{"compound": "CuHg2GaTe2S2", "space_group": "P1", "method": "DFT-r2SCAN", "volumetric mass density [g cm⁻³]": 6.757, "average nearest-neighbor distance ⟨d_NN⟩ [Å]": 2.444, "a [Å]": 5.988, "cell length b [Å]": 6.000, "c-axis lattice parameter [Å]": 7.124, "mean Te–neighbor distance (4 nearest neighbors) [Å]": 2.719}
{"compound": "delafossite CuRhO2", "space_group": "R-3m", "method": "DFT-PBEsol", "volumetric mass density [g cm⁻³]": 7.138, "average nearest-neighbor distance ⟨d_NN⟩ [Å]": 1.877, "a [Å]": 3.072, "c-axis lattice parameter [Å]": 16.95, "average of the 6 shortest interatomic distances from the Rh site [Å]": 2.037, "lab value": "a = 3.075, c = 17.165 Å (CsCl2I type)"}
{"compound": "Al5P3Se3", "space_group": "Pmm2", "method": "DFT-r2SCAN", "volumetric mass density [g cm⁻³]": 3.112, "average nearest-neighbor distance ⟨d_NN⟩ [Å]": 2.364, "a [Å]": 3.867, "cell length b [Å]": 11.60, "c-axis lattice parameter [Å]": 5.529, "average of the 4 shortest interatomic distances from the P site [Å]": 2.376}
{"compound": "FrAu3SeS", "space_group": "Cm", "method": "DFT-PBEsol", "volumetric mass density [g cm⁻³]": 8.574, "average nearest-neighbor distance ⟨d_NN⟩ [Å]": 2.581, "mean Se–neighbor distance (3 nearest neighbors) [Å]": 2.436, "mean S–neighbor distance (3 nearest neighbors) [Å]": 2.324}
{"compound": "WNbC2", "space_group": "Pmm2", "method": "DFT-r2SCAN", "volumetric mass density [g cm⁻³]": 11.38, "average nearest-neighbor distance ⟨d_NN⟩ [Å]": 2.209, "a [Å]": 2.852, "cell length b [Å]": 2.977, "c-axis lattice parameter [Å]": 5.170, "average of the 6 shortest interatomic distances from the Nb site [Å]": 2.264}
{"compound": "ZrTi2AgIn2", "space_group": "I4/mmm", "method": "DFT-r2SCAN", "volumetric mass density [g cm⁻³]": 7.544, "average nearest-neighbor distance ⟨d_NN⟩ [Å]": 2.976, "a [Å]": 4.247, "c-axis lattice parameter [Å]": 25.60, "average of the 12 shortest interatomic distances from the Ag site [Å]": 2.976}
{"compound": "ordered ZnSn0.5Si0.5Sb2", "space_group": "I-4", "method": "DFT-HSE06", "volumetric mass density [g cm⁻³]": 5.359, "average nearest-neighbor distance ⟨d_NN⟩ [Å]": 2.640, "a [Å]": 6.201, "c-axis lattice parameter [Å]": 12.32, "mean Sb–neighbor distance (4 nearest neighbors) [Å]": 2.682}
{"compound": "LaZrNbO6", "space_group": "P312", "method": "DFT-r2SCAN", "volumetric mass density [g cm⁻³]": 5.365, "average nearest-neighbor distance ⟨d_NN⟩ [Å]": 2.057, "a [Å]": 5.417, "c-axis lattice parameter [Å]": 5.104, "average of the 6 shortest interatomic distances from the Nb site [Å]": 1.994}